Simulation summary

We ran DFT-r2SCAN on O substituting for N (next to 1 Al and 3 Ga) in GaAlN2 (P3m1) (1 in 16) and found that its calculated widest gap near the Fermi level is 2.900 eV and its calculated gap between filled and empty levels is 0.000 eV. When Mg substituting for Zn in rock-salt ZnO (Fm-3m) (1 in 16) is calculated with WC, the calculated widest gap near the Fermi level is 0.769 eV and the calculated gap between filled and empty levels is 0.769 eV. As measured, undoped ZnO (phase not stated) has a band gap of 3.37 eV (bulk literature value). We ran HSE06@PBE on neutral V_Sb in L-antimony(III) oxyfluoride (24-atom cell) (remark: doubtful) and found that its calculated widest gap near the Fermi level is 1.418 eV. When monoclinic GeSi₂N₄ (Pm, monoclinic) is calculated with B3LYP, the calculated widest gap near the Fermi level is 5.712 eV and the calculated gap between filled and empty levels is 5.712 eV.